Simulation summary

triclinic Li2Sr6Cr2ON8 (P-1, triclinic) by r²SCAN → ⟨q_Bader⟩(Li) 0.87 e, ⟨q_Bader⟩(Sr) 1.49 e, ⟨q_Bader⟩(Cr) 1.73 e, ⟨q_Bader⟩(O) -1.59 e, ⟨q_Bader⟩(N) -1.57 e
tetragonal SrMg30CrO32 (strontium magnesium chromium oxide) (P4/mmm, tetragonal) by r2SCAN+U → m_e* 0.42 m_e